Computed values

[rev-vdW-DF2] Ru(0001) with adsorbed SiH3: nearest-neighbour Si_ads–Ru_surf distance = 2.35 Å, nearest-neighbour H_ads–Ru_surf distance = 1.69 Å, d_max(Si-H) within the adsorbate = 1.88 Å